DFT results

According to B3LYP-D4/C-PCM with no outer waters, [Al(C₃H₂O₄)(OH)(H₂O)₃] dissolved in water (octahedral, singlet, ligand bound by 2 carboxyl O; ligand, in any protonation state: malonate) has a d_min(Al–O_carboxyl) of 1.862 Å, a maximum Al–O(carboxyl) bond distance of 1.867 Å, a d(Al–OH) of 1.782 Å, a length of the shortest Al–OH₂ bond of 1.987 Å and a longest Al–water bond distance of 2.000 Å.